Simulation summary

Task: estimate the r2SCAN+rVV10 result for Ag3ScZrTe5 (Pm).
Answer: volume 26.6 Å³ per atom